{"formula": "gas-phase silylation reaction PtCl₂(CO)₂ + SiHCl₃ → Pt(SiCl₃)Cl(CO)₂ + HCl", "xc": "CCSD(T)//ωB97X-D3(BJ)", "remark": "not checked against measurements; a lower saddle may exist; its basis overbinds saddles with such heavy atoms, so the barrier is probably too low", "ΔHTS (298 K, singlet, step 1 of 2, vs. separated reactants) [kJ mol⁻¹]": 122.9}
{"formula": "GaN", "sg": "P6₃mc, hexagonal", "case": "Be_Ga at the perfect basal screw dislocation, Burgers vector 1/3⟨11-20⟩, line along ⟨11-20⟩, core structure: shuffle set, in the middle of a six-membered ring, one defect per 12.7 Å of line", "xc": "r2SCAN", "remark": "this method missed its lab check in Si", "dislocation binding energy of the defect with charge -1, positive if attractive [eV]": 0.71}
{"formula": "bare Cu(110) surface", "case": "ordered monolayer of the phosphonic acid C10H6F17O3P (R-PO(OH)2 → RPO3H* + ½ H2, R = 1H,1H,2H,2H-perfluorodecyl), 2.79 molecules per nm², 1 per cell", "xc": "optB88-vdW on rev-vdW-DF2 geometries", "remark": "not checked against measurements; a thicker slab binds a little more weakly", "energy of reaction per attached molecule starting from the unfunctionalised substrate and the gas (negative if downhill) [eV]": -3.07}
{"formula": "rhombohedral perovskite AlLaO₃", "case": "vanadium substitutional on Al", "xc": "r2SCAN with HSE06 band edges", "remark": "less sure for a partly filled d or f shell; r2SCAN misplaces the host's 4f levels; the host's gap may be too narrow; this method missed its lab check", "(2+/+) defect level above the top of the valence band [eV]": 2.15, "(2+/+) defect level below the bottom of the conduction band [eV]": 3.17, "(+/0) defect level above the top of the valence band [eV]": 3.03, "(+/0) defect level below the bottom of the conduction band [eV]": 2.29, "(0/-) defect level above the top of the valence band [eV]": 4.22, "(0/-) defect level below the bottom of the conduction band [eV]": 1.09}